GeSi6C [R3m], (11-20) surface, 7.4 Å film / BLYP (remark: doubtful: it includes the strain energy of another functional's geometry) / surface energy 1.04 J/m²
monoclinic ScSbSeTe$_{2}$ [C2/m, no. 12], 2D slab, 1L nanosheet / HSE06+D3 / mean electron mass 0.38 electron masses
tetragonal YTi$_{2}$Pd$_{9}$ [P4/mmm, no. 123], copper at the palladium position (Cu$_{Pd}$) (site 4 of 4), 1 out of 18 / DFT-HSE06 (remark: doubtful: it includes the strain energy of another functional's geometry) / substitution energy 0.93 eV
tetragonal CaMnFeSi$_{2}$ [I$\bar{4}$m2, no. 119], (100) slab, 7.7 Å thin film / v2-sregTM / net moment 0.87 μB per atom